Computed values

Task: estimate the DFT (PBEsol) result for Cl substituting for Se in PtBi2Se (R-3m) (1 in 7).
Answer: average DOS within approximately ±0.4 eV of the Fermi level 0.475 states/eV per atom

Q: What does PET-OMat-S (machine-learned potential) give for Co2Pt2Ni3 (I4/mmm, no. 139)?
A: The C44 is 104.6 GPa, the ν_VRH is 0.325, the polycrystalline longitudinal sound velocity is 4.943 km/s, the polycrystalline transverse sound velocity is 2.515 km/s and the ΘD (elastic) is 362.9 K.

Task: estimate the HSE06 hybrid DFT result for Nb3Mo2CrC6 (C2/m, no. 12).
Answer: average DOS within approximately ±0.4 eV of the Fermi level 0.346 states/eV per atom, degree of spin polarisation around EF 0.83 % and maximum site-projected spin moment 2.308 μ_B

Task: estimate the DFT (PBEsol) result for Fe substituting for Ti in Ti2Rh (I4/mmm) (1 in 18).
Answer: average DOS within approximately ±0.4 eV of the Fermi level 0.745 states/eV per atom, degree of spin polarisation around EF 7.65 %, M_tot per cell 2.193 μ_B and maximum site-projected spin moment 2.139 μ_B

Q: What does r2SCAN meta-GGA give for Mn substituting for Co in CoNiAs (F-43m) (1 in 8)?
A: The lattice parameter a is 5.371 angstrom, the doped-site bond distance d_avg, averaged over the 4 nearest neighbours is 2.309 angstrom and the lattice volume change on a per-atom basis is 0.205 %.

Q: What does HSE06 hybrid DFT give for the point defect W_Ta^× in Ta3W5 (Im-3m, no. 229) (32-atom cell)?
A: The average DOS within approximately ±0.4 eV of the Fermi level is 0.417 states/eV per atom.

Task: estimate the r2SCAN+SOC result for Pt5Zn4Ga (P4/mmm) (remark: doubtful: it includes the strain energy of another functional's geometry).
Answer: heat of formation -0.58 eV per atom

Task: estimate the HSE06 hybrid DFT result for SrH4N2(110) surface (I41/amd, no. 141) (9.6 Å film).
Answer: computed energy gap 3.63 eV

Q: What does DFT (PBEsol) give for the (11-20) surface of Lu2O2Se (P-3m1) (7.4 Å film)?
A: The surface energy is 1.19 J m⁻².

Task: estimate the DFT (PBEsol) result for Ca2CuO2Cl2(100) surface (I4/mmm, no. 139) (3.8 Å film) (remark: doubtful).
Answer: WF 5.33 eV

Task: estimate the AM05 result for the point defect Rh_Al (4-fold site) in brownmillerite Ca2Al2O5 (1 in 8).
Answer: M_tot per cell 2 μ_B and maximum site-projected spin moment 1.208 μ_B

Task: estimate the r2SCAN meta-GGA result for NaRuPb2O6(001) surface (P21/c, no. 14) (4.0 Å film).
Answer: surface energy 0.74 J m⁻²

Q: What does MEAM (force field) give for VPt7 (I4/mmm) (remark: without LO-TO splitting)?
A: The highest optical phonon frequency at Γ is 282 cm^-1.

Q: What does rMGGAC give for SiWO5 (C2/c, no. 15)?
A: The computed largest eigenvalue gap in the neighborhood of the Fermi level is 3.064 eV and the computed energy of the lowest unoccupied state relative to the highest occupied state is 3.064 eV.

Task: estimate the HSEsol result for Hf2VC3 (P-3m1, no. 164).
Answer: average DOS within approximately ±0.4 eV of the Fermi level 0.245 states/eV per atom

Q: What does DFT (PBEsol) give for the point defect H_O (2-fold site) in ZnMoO4 (P2/c, no. 13) (1 in 16) (remark: doubtful: two programs disagree under PBEsol)?
A: The maximum site-projected spin moment is 0.421 μ_B.